Calculated properties

* amorphous 1:2:1 indium-gallium-zinc oxide, O atom (bonded to 1 In and 2 Ga; 2.84 Å from the defect) at an O vacancy holding one H (charge +1; as H on metal; the missing O was bonded to 2 Ga and 1 Zn; nearest metals Ga at 1.7 Å, Zn at 2.2 Å, Ga at 2.9 Å, Ga at 3.0 Å and Zn at 3.3 Å): DFT-r2SCAN (remark: not checked against measurements; a learned potential made the glass; includes a lasting rearrangement of the glass; without the cell's charged background, about 0.2 eV higher per unit of positive charge; with the core hole its sign may differ) O 1s binding energy shift without final-state effects, relative to the O average in the defect-free film 0.06 eV, initial-state O 1s core-level shift (CLS) from the same atom's binding energy in the pristine structure 0.07 eV
* amorphous Ga-Zn oxide (Ga:Zn = 1:2), O atom (bonded to 1 Ga and 3 Zn; 3.11 Å from the defect) at an O vacancy (charge 0; the missing O was bonded to 4 Zn; nearest metals Zn at 1.5 Å, Zn at 1.6 Å, Zn at 1.9 Å, Zn at 2.2 Å and Zn at 3.1 Å): DFT-r2SCAN (remark: not checked against measurements; a learned potential made the glass; with the core hole its sign may differ) O 1s binding energy shift without final-state effects, relative to the O average in the defect-free film 0.20 eV, initial-state O 1s core-level shift (CLS) from the same atom's binding energy in the pristine structure 0.03 eV
* amorphous In-Ga-Zn oxide (In:Ga:Zn = 10:1:1), O atom (bonded to 3 In and 1 Zn; 3.48 Å from the defect) at interstitial H (charge -1; as a hydroxyl; nearest metals Ga at 2.4 Å, In at 2.6 Å, In at 2.7 Å, In at 2.7 Å and In at 3.2 Å): DFT-r2SCAN (remark: not checked against measurements; a learned potential made the glass; metals trap two of the electrons, and in HSE06 such forms are almost never as stable as charge +1; includes a lasting rearrangement of the glass; without the cell's charged background, about 0.2 eV higher per unit of positive charge; with the core hole its sign may differ) O 1s binding energy shift without final-state effects, relative to the O average in the defect-free film 0.35 eV, initial-state O 1s core-level shift (CLS) from the same atom's binding energy in the pristine structure 0.15 eV
* amorphous In-Zn oxide (In:Zn = 5:1), O atom (bonded to 3 In; to 4 In without the defect; 3.15 Å from the defect) at an O vacancy holding one H (charge -1; as H on metal; the missing O was bonded to 3 In; nearest metals In at 1.7 Å, In at 1.9 Å, In at 2.3 Å, Zn at 3.0 Å and In at 3.8 Å): DFT-r2SCAN (remark: not checked against measurements; a learned potential made the glass; it may ionize in a larger cell; metals trap two of the electrons, and in HSE06 such forms are almost never as stable as charge +1; without the cell's charged background, about 0.2 eV higher per unit of positive charge; with the core hole its sign may differ) O 1s binding energy shift without final-state effects, relative to the O average in the defect-free film -0.28 eV, initial-state O 1s core-level shift (CLS) from the same atom's binding energy in the pristine structure -0.27 eV
* gallium zinc oxide (amorphous, 1 Ga per 1 Zn), O atom (bonded to 2 Ga and 1 Zn; 3.38 Å from the defect) at interstitial H (charge -1; as H on metal; nearest metals Zn at 1.6 Å, Zn at 1.8 Å, Ga at 2.9 Å, Zn at 3.2 Å and Zn at 3.3 Å): DFT-r2SCAN (remark: not checked against measurements; a learned potential made the glass; usually not the lowest form at this charge; without the cell's charged background, about 0.2 eV higher per unit of positive charge; with the core hole its sign may differ) O 1s binding energy shift without final-state effects, relative to the O average in the defect-free film 0.44 eV, initial-state O 1s core-level shift (CLS) from the same atom's binding energy in the pristine structure 0.15 eV
* indium gallium oxide (amorphous, 1 In per 2 Ga), O atom (bonded to 3 Ga; 1.91 Å from the defect) at an O vacancy (charge +2; the missing O was bonded to 1 In and 2 Ga; nearest metals Ga at 2.1 Å, Ga at 2.2 Å, In at 2.9 Å, In at 3.3 Å and Ga at 3.4 Å): DFT-r2SCAN (remark: not checked against measurements; a learned potential made the glass; without the cell's charged background, about 0.2 eV higher per unit of positive charge; with the core hole its sign may differ) O 1s binding energy shift without final-state effects, relative to the O average in the defect-free film -0.01 eV, initial-state O 1s core-level shift (CLS) from the same atom's binding energy in the pristine structure 0.77 eV
* gallium zinc oxide (amorphous, 1 Ga per 5 Zn), O atom (bonded to 1 Ga and 2 Zn; 2.82 Å from the defect) at an O vacancy holding one H (charge +1; as H on metal; the missing O was bonded to 2 Ga and 1 Zn; nearest metals Ga at 1.9 Å, Ga at 2.0 Å, Zn at 2.6 Å, Zn at 3.0 Å and Zn at 3.4 Å): DFT-r2SCAN (remark: not checked against measurements; a learned potential made the glass; without the cell's charged background, about 0.2 eV higher per unit of positive charge; with the core hole its sign may differ) O 1s binding energy shift without final-state effects, relative to the O average in the defect-free film 0.30 eV, initial-state O 1s core-level shift (CLS) from the same atom's binding energy in the pristine structure 0.37 eV
* amorphous 2:3:1 indium-gallium-zinc oxide, O atom (bonded to 2 In and 1 Ga; 3.99 Å from the defect) at an O vacancy holding one H (charge -1; as H on metal; the missing O was bonded to 1 In, 2 Ga and 1 Zn; nearest metals Ga at 1.6 Å, Ga at 1.8 Å, Zn at 2.5 Å, In at 2.8 Å and Ga at 3.3 Å): DFT-r2SCAN (remark: not checked against measurements; a learned potential made the glass; metals trap two of the electrons, and in HSE06 such forms are almost never as stable as charge +1; without the cell's charged background, about 0.2 eV higher per unit of positive charge; with the core hole its sign may differ) O 1s binding energy shift without final-state effects, relative to the O average in the defect-free film 0.09 eV, initial-state O 1s core-level shift (CLS) from the same atom's binding energy in the pristine structure 0.00 eV
* amorphous 3:1:1 indium-gallium-zinc oxide, O atom (bonded to 3 In and 1 Zn; to 3 In without the defect; 3.33 Å from the defect) at an O vacancy (charge 0; the missing O was bonded to 3 In and 1 Zn; nearest metals In at 1.8 Å, In at 2.1 Å, Zn at 2.4 Å, In at 2.4 Å and Ga at 2.9 Å): DFT-r2SCAN (remark: not checked against measurements; a learned potential made the glass; with the core hole its sign may differ) O 1s binding energy shift without final-state effects, relative to the O average in the defect-free film -0.48 eV, initial-state O 1s core-level shift (CLS) from the same atom's binding energy in the pristine structure 0.09 eV
* indium zinc oxide (amorphous, 1 In per 5 Zn), O atom (bonded to 2 In and 2 Zn; 2.93 Å from the defect) at an O vacancy holding one H (charge +1; as H on metal; the missing O was bonded to 4 Zn; nearest metals Zn at 1.9 Å, Zn at 2.0 Å, Zn at 2.0 Å, Zn at 2.6 Å and In at 3.0 Å): DFT-r2SCAN (remark: not checked against measurements; a learned potential made the glass; without the cell's charged background, about 0.2 eV higher per unit of positive charge; with the core hole its sign may differ) O 1s binding energy shift without final-state effects, relative to the O average in the defect-free film 0.13 eV, initial-state O 1s core-level shift (CLS) from the same atom's binding energy in the pristine structure 0.17 eV
* amorphous InGaZnO4 (cooled at 270 K/ps), O atom (bonded to 1 In, 2 Ga and 1 Zn; 2.53 Å from the defect) at an O vacancy with one H 4.0 Å away (charge +1; as H on metal; the missing O was bonded to 1 In and 2 Zn; the metals nearest to the vacant site are Zn at 1.8 Å, In at 2.2 Å, Zn at 2.3 Å, In at 2.8 Å and Ga at 3.1 Å): DFT-r2SCAN (remark: not checked against measurements; a learned potential made the glass; includes a lasting rearrangement of the glass; without the cell's charged background, about 0.2 eV higher per unit of positive charge; with the core hole its sign may differ) O 1s binding energy shift without final-state effects, relative to the O average in the defect-free film 0.12 eV, initial-state O 1s core-level shift (CLS) from the same atom's binding energy in the pristine structure -0.21 eV
* gallium zinc oxide (amorphous, 5 Ga per 1 Zn), O atom (bonded to 3 Ga; 2.61 Å from the defect) (the higher in shift of 2 such) at an O vacancy holding two H (charge +2; as one H on metal and a hydroxyl; the missing O was bonded to 3 Ga; nearest metals Ga at 1.9 Å, Ga at 2.0 Å, Ga at 2.1 Å, Zn at 3.0 Å and Ga at 3.1 Å): DFT-r2SCAN (remark: not checked against measurements; a learned potential made the glass; without the cell's charged background, about 0.2 eV higher per unit of positive charge; with the core hole its sign may differ) O 1s binding energy shift without final-state effects, relative to the O average in the defect-free film 0.42 eV, initial-state O 1s core-level shift (CLS) from the same atom's binding energy in the pristine structure 0.21 eV